At the r2SCAN meta-GGA level, CrMnAs (space group P4/nmm) shows an interband ε2 (3 eV) of 12 and an interband ε2 (5 eV) of 9.5.

According to r2SCAN meta-GGA, La₂IrAu₃Al₄ (space group P4̄m2, tetragonal) has a wavelength (dip in reflectance) of 580 nm and a reflectance (dip in reflectance) of 48 %.

According to r2SCAN meta-GGA, BaY₂Si₂O₇F₂ (space group P1̄, triclinic) has a mean Bader charge (Ba) of 1.68 e, a mean Bader charge (Y) of 2.33 e, a mean Bader charge (Si) of 3.31 e, a mean Bader charge (O) of -1.61 e and a mean Bader charge (F) of -0.83 e.

At the r²SCAN+U level, Mg₃Mn₅O₄(BO₃)₄ (space group P1, triclinic) shows an elastic constant (C24) of -2.0 GPa, an elastic constant (C25) of -10.8 GPa, an elastic constant (C26) of 0.1 GPa, an elastic constant (C34) of 1.0 GPa, an elastic constant (C35) of -17.4 GPa and an elastic constant (C36) of -0.4 GPa.

According to r2SCAN meta-GGA, HfPN₃ (space group C2/c, monoclinic) has an elastic constant (C11) of 418 GPa, an elastic constant (C12) of 121 GPa, an elastic constant (C13) of 110 GPa, an elastic constant (C22) of 316 GPa, an elastic constant (C23) of 162 GPa and an elastic constant (C33) of 452 GPa.

According to r2SCAN meta-GGA, Zr₆RuGe₂ (space group P6̄2m, hexagonal) has a volume of 20.1 Å³ per atom.

According to r2SCAN meta-GGA, BaPdAg₂In (space group Imm2, orthorhombic) has a shear modulus of 13.2 GPa, a Young's modulus of 36.8 GPa, a Poisson ratio of 0.39, a density of 7.74 g/cm³, a hydrostatic bulk modulus of 52.8 GPa and a universal anisotropy index of 1.2.

According to r²SCAN+U, Ni(VO)2(PO4)2·4H2O (space group I4/m) has a bulk modulus of 80 GPa.

According to r2SCAN meta-GGA, Sc2CuAgSn2 (space group P3m1) has a reflectance (450 nm) of 48 %, a reflectance (550 nm) of 52 %, a reflectance (633 nm) of 57 % and a reflectance (650 nm) of 57 %.

At the r²SCAN+rVV10 level, GeCl₄ (germanium tetrachloride) (space group P2₁/c, monoclinic) shows a mean Bader basin volume (Ge) of 10.6 Å³ and a mean Bader basin volume (Cl) of 32.4 Å³.

According to r2SCAN meta-GGA, NaPbTaO₅ (space group C2/c, monoclinic) has a volume of 14.6 Å³ per atom.

At the r²SCAN+rVV10 shifted to the HSE06 gap level, Ac4N2Te2Se (space group C2/m) shows a refractive index at long wavelengths of 2.63, an electronic permittivity of 6.90, a refractive index at 589 nm of 2.98, a birefringence at long wavelengths of 0.069, a birefringence at 589 nm of 0.259 and an onset of direct absorption at 1 per μm of 1.99 eV.